Computed values

Q: What does rSCAN give for orthorhombic HFeO₂ (Pmn2₁)?
A: The magnetic moment is 0.2 μB per atom.

Task: estimate the PBE+U result for Fe2BiAsO6 (Cmc21).
Answer: magnetic moment 0.0 μB per atom

Task: estimate the PBE result for L12 Fe₃Ga (Pm3̄m).
Answer: magnetic moment 1.7 μB per atom

Q: What does PBEsol give for monoclinic MgMnSeTe (Pm)?
A: The magnetic moment is 0.0 μB per atom.